Simulation summary

compound, space group, experiment, theory, result
ScZrMoTc3, "R3m, no. 160", -, r2SCAN, mass per unit volume 8.46 g cm⁻³; energy relative to competing phases 25 meV per atom; E_coh per atom 5.97 eV/atom; density of states at the Fermi level 0.83 per eV per atom
Pd5TlGe, P4/mmm, -, r2SCAN, mass per unit volume 11.67 g cm⁻³; energy relative to competing phases -8 meV per atom; E_coh per atom 4.15 eV/atom; density of states at the Fermi level 0.34 per eV per atom
Sc4Si7, "Fmm2, no. 42", -, r2SCAN, mass per unit volume 3.36 g cm⁻³; energy relative to competing phases 63 meV per atom; E_coh per atom 5.00 eV/atom; density of states at the Fermi level 0.22 per eV per atom
Pt3Ga2Al4, "P-3m1, no. 164", -, r2SCAN, mass per unit volume 8.93 g cm⁻³; energy relative to competing phases 14 meV per atom; E_coh per atom 4.98 eV/atom; density of states at the Fermi level 0.36 per eV per atom
MoO2, Pnma, "MoO2 (P21/c): cohesive energy = 6.03 eV per atom (heats of formation); MoO2 (monoclinic (distorted rutile), P21/c): density = 6.5 g/cm³", r2SCAN, mass per unit volume 6.53 g cm⁻³; energy relative to competing phases 221 meV per atom; E_coh per atom 5.66 eV/atom; density of states at the Fermi level 0.25 per eV per atom
cubic perovskite SrCoO3, "Pm-3m, no. 221", "density = 5.605 g/cm³ (perovskite, from unit-cell volume)", r2SCAN, mass per unit volume 5.89 g cm⁻³; energy relative to competing phases 93 meV per atom; E_coh per atom 4.93 eV/atom; density of states at the Fermi level 0.53 per eV per atom
GaAsSe4, I-4, -, r2SCAN+rVV10, mass per unit volume 4.77 g cm⁻³; energy relative to competing phases 76 meV per atom; E_coh per atom 3.08 eV/atom
DyTaN2S, "P3m1, no. 156", -, r2SCAN, mass per unit volume 9.04 g cm⁻³; energy relative to competing phases 114 meV per atom